compound & space group & system & functional & remark & calculated electronic band gap [eV] \\
\hline
Nb3WPt2Al6 & R3m, rhombohedral & - & r2SCAN & - & 0.0 \\
(010)-oriented Mn3Ga2Al surface & Cmmm, orthorhombic & 11.4-Å-thick slab & PBEsol+DMFT & - & 0.0 \\
HfZrTiNi4As2P2 & Pm, monoclinic & - & r2SCAN & - & 0.0 \\
ZrNi5Al4 & P4/mmm & (110) surface, 6.1 Å film & HISS & - & 0.0 \\
Mg4Pt2GaGe & - & (11-20)-oriented film, about 11 Å thick, orientation given in the ordered crystal's axes, with cadmium in place of the outermost magnesium & HSE06 & - & 0.0 \\
NiGaO3 & - & (001)-oriented film, ~9 Å thick ({0001} of the parent hexagonal lattice) & HSE06 & - & 1.9 \\
NpOs2Si2 & I4/mmm, tetragonal & - & HISS & - & 0.0 \\
Hf5Pd & P2/m, monoclinic & - & MVS & - & 0.0 \\
(110)-oriented ScZrRh2 surface & Fm-3m, cubic & 4.6-Å-thick slab & HSEsol & - & 0.0 \\
(010)-oriented ordered In0.8Ga0.2As0.6Sb0.4 surface & Cm, monoclinic & 4.4-Å-thick slab & SOGGA & - & 1.3 \\
(100)-oriented Hf2NiSi2 surface & P4/mbm, tetragonal & 6.1-Å-thick slab & HISS & doubtful: the gap is so narrow that the bands may be crossed or inverted & 0.1 \\
MgHf4N5 & I4/m, tetragonal & - & HSE06 & - & 0.0 \\